an In dangling bond (backed by two P and one O) near the interface of Al2O3 on In-terminated InP(001) (0.4 Å into the InP from interface 2, the lower cation-terminated (001) face of InP against Al2O3, total charge +1, reaction: In-H + H on an anion → bare In + H2) was studied in r2SCAN meta-GGA (remark: one path at one site in one model; not checked against measurements), where its initial-state energy relative to an isolated neutral dangling bond, gas-phase H2 and a hole at the valence-band maximum of InP equals -1.55 eV, its transition-state energy relative to an isolated neutral dangling bond, gas-phase H2 and a hole at the valence-band maximum of InP equals -0.89 eV and its E_FS relative to isolated DB⁰ + H2(g) + h⁺ at the InP VBM equals -1.20 eV.